At the PBEsol with ACBN0's U's level, tetragonal AgInS₂ shows a calculated energy gap Eg at the ACBN0 level of 1.12 eV. Experiment gives AgInS2 (I-42d) a band gap of 1.9 eV (chalcopyrite, 298 K, low-temperature form).